amorphous InGaZnO4 cooled from the melt at 3 K/ps, H atom (neighbours Zn at 1.66 Å (which has 3 O), In at 2.12 Å (4 O); nearest O at 2.50 and 2.57 Å) at an O vacancy holding one H (charge -1; as H on metal; the missing O was bonded to 2 In and 2 Zn; nearest metals In at 1.7 Å, Zn at 1.9 Å, In at 2.1 Å, Zn at 2.4 Å and Ga at 3.4 Å)
functional: LAK on r²SCAN geometries
remark: such values missed their lab check, which had only other elements; a learned potential made the glass; it may ionize in a larger cell; metals trap two of the electrons, and in HSE06 such forms are almost never as stable as charge +1
NQCC C_Q for ²H: 0.058 MHz
asymmetry parameter of the nuclear quadrupole interaction: 0.12

amorphous 1:3:6 indium-gallium-zinc oxide, H atom (of a hydroxyl; nearest O at 0.975 and 2.40 Å; its O has Ga at 1.93 Å (which has 4 O), Ga at 1.98 Å (4 O)) at interstitial H (charge +1; as a hydroxyl; nearest metals Ga at 2.4 Å, Ga at 2.5 Å, Zn at 2.8 Å, In at 3.4 Å and Zn at 3.5 Å)
functional: r2SCAN meta-GGA
remark: such values missed their lab check, which had only other elements; a learned potential made the glass
NQCC C_Q for ²H: 0.270 MHz
asymmetry parameter of the nuclear quadrupole interaction: 0.08

amorphous 2:1:3 indium-gallium-zinc oxide, H atom (of a hydroxyl; nearest O at 0.971 and 2.03 Å; its O has Zn at 2.01 Å (which has 5 O), Zn at 2.01 Å (4 O), Zn at 2.02 Å (4 O)) at interstitial H (charge +1; as a hydroxyl; nearest metals Zn at 2.2 Å, Zn at 2.4 Å, Zn at 2.4 Å, Zn at 2.5 Å and Zn at 3.2 Å)
functional: LAK on r²SCAN geometries
remark: such values missed their lab check, which had only other elements; a learned potential made the glass; includes a lasting rearrangement of the glass
NQCC C_Q for ²H: 0.280 MHz
asymmetry parameter of the nuclear quadrupole interaction: 0.02

amorphous 1:1:4 indium-gallium-zinc oxide, H atom (neighbours Zn at 1.64 Å (which has 3 O), Zn at 1.67 Å (4 O); nearest O at 2.63 and 2.77 Å) at interstitial H (charge -1; as H on metal; nearest metals Zn at 1.6 Å, Zn at 1.7 Å, Ga at 3.0 Å, Ga at 3.1 Å and Zn at 3.6 Å)
functional: LAK on r²SCAN geometries
remark: such values missed their lab check, which had only other elements; a learned potential made the glass; usually not the lowest form at this charge
NQCC C_Q for ²H: 0.073 MHz
asymmetry parameter of the nuclear quadrupole interaction: 0.34

amorphous Ga-Zn oxide (Ga:Zn = 5:1), H atom (of a hydroxyl; nearest O at 0.973 and 2.28 Å; its O has Ga at 1.89 Å (which has 4 O), Ga at 1.89 Å (4 O)) at interstitial H (charge +1; as a hydroxyl; nearest metals Ga at 2.4 Å, Ga at 2.4 Å, Ga at 2.8 Å, Ga at 3.0 Å and Ga at 3.1 Å)
functional: LAK on r²SCAN geometries
remark: such values missed their lab check, which had only other elements; a learned potential made the glass
NQCC C_Q for ²H: 0.275 MHz
asymmetry parameter of the nuclear quadrupole interaction: 0.10

a-InZnO (In:Zn = 2:1), H atom (neighbours In at 1.87 Å (which has 5 O), In at 1.92 Å (4 O); nearest O at 2.59 and 2.59 Å) at interstitial H (charge -1; as H on metal; nearest metals In at 1.9 Å, In at 1.9 Å, In at 2.5 Å, In at 3.1 Å and In at 3.4 Å)
functional: LAK on r²SCAN geometries
remark: such values missed their lab check, which had only other elements; a learned potential made the glass; the structure isn't a minimum in HSE06; usually not the lowest form at this charge; includes a lasting rearrangement of the glass
NQCC C_Q for ²H: -0.039 MHz
asymmetry parameter of the nuclear quadrupole interaction: 0.79

a-GaZnO (Ga:Zn = 1:2), H atom (of a hydroxyl; nearest O at 0.996 and 1.73 Å; its O has Ga at 1.84 Å (which has 4 O), Ga at 1.88 Å (4 O)) at interstitial H (charge -1; as a hydroxyl; nearest metals Ga at 2.4 Å, Ga at 2.5 Å, Zn at 2.8 Å, Ga at 2.8 Å and Zn at 3.3 Å)
functional: HSE06 on r²SCAN geometries
remark: such values missed their lab check, which had only other elements; a learned potential made the glass; it may ionize in a larger cell; metals trap two of the electrons, and in HSE06 such forms are almost never as stable as charge +1; includes a lasting rearrangement of the glass
NQCC C_Q for ²H: 0.206 MHz
asymmetry parameter of the nuclear quadrupole interaction: 0.10

a-InGaO (In:Ga = 1:5), H atom (neighbours Ga at 1.58 Å (which has 4 O), Ga at 1.93 Å (4 O); nearest O at 2.26 and 2.34 Å) at interstitial H (charge -1; as H on metal; nearest metals Ga at 1.6 Å, Ga at 1.9 Å, Ga at 2.6 Å, Ga at 2.9 Å and Ga at 3.0 Å)
functional: r2SCAN meta-GGA
remark: such values missed their lab check, which had only other elements; a learned potential made the glass; usually not the lowest form at this charge
NQCC C_Q for ²H: 0.068 MHz
asymmetry parameter of the nuclear quadrupole interaction: 0.50

a-InGaO (In:Ga = 1:2), H atom (of a hydroxyl; nearest O at 0.973 and 2.42 Å; its O has Ga at 2.01 Å (which has 5 O), In at 2.20 Å (6 O)) at interstitial H (charge -1; as a hydroxyl; nearest metals Ga at 2.4 Å, Ga at 2.6 Å, In at 2.7 Å, Ga at 2.9 Å and In at 2.9 Å)
functional: r2SCAN meta-GGA
remark: such values missed their lab check, which had only other elements; a learned potential made the glass; metals trap two of the electrons, and in HSE06 such forms are almost never as stable as charge +1; includes a lasting rearrangement of the glass
NQCC C_Q for ²H: 0.277 MHz
asymmetry parameter of the nuclear quadrupole interaction: 0.02

amorphous-phase Ga2O3, H atom (of a hydroxyl; nearest O at 0.992 and 1.70 Å; its O has Ga at 1.96 Å (which has 5 O), Ga at 2.05 Å (6 O), Ga at 2.14 Å (5 O)) at interstitial H (charge +1; as a hydroxyl; nearest metals Ga at 2.4 Å, Ga at 2.4 Å, Ga at 2.5 Å, Ga at 2.5 Å and Ga at 2.6 Å)
functional: HSE06 on r²SCAN geometries
remark: such values missed their lab check, which had only other elements; a learned potential made the glass
NQCC C_Q for ²H: 0.208 MHz
asymmetry parameter of the nuclear quadrupole interaction: 0.03

a-InZnO (In:Zn = 1:1), H atom (of a hydroxyl; nearest O at 1.013 and 1.52 Å; its O has In at 2.08 Å (which has 5 O), In at 2.32 Å (6 O), In at 2.39 Å (6 O)) at interstitial H (charge +1; as a hydroxyl; nearest metals Zn at 2.5 Å, In at 2.6 Å, In at 2.6 Å, In at 2.7 Å and In at 3.1 Å)
functional: HSE06 on r²SCAN geometries
remark: such values missed their lab check, which had only other elements; a learned potential made the glass; includes a lasting rearrangement of the glass
NQCC C_Q for ²H: 0.160 MHz
asymmetry parameter of the nuclear quadrupole interaction: 0.10

a-GaZnO (Ga:Zn = 1:5), H atom (neighbours Zn at 1.68 Å (which has 3 O), Zn at 1.71 Å (3 O), Zn at 2.19 Å (3 O); nearest O at 2.58 and 2.68 Å) at an O vacancy holding two H (charge 0; as two H on metals; the missing O was bonded to 4 Zn; nearest metals Zn at 2.0 Å, Zn at 2.1 Å, Zn at 2.4 Å, Zn at 2.8 Å and Zn at 2.9 Å)
functional: r2SCAN meta-GGA
remark: such values missed their lab check, which had only other elements; a learned potential made the glass; includes a lasting rearrangement of the glass
NQCC C_Q for ²H: 0.050 MHz
asymmetry parameter of the nuclear quadrupole interaction: 0.79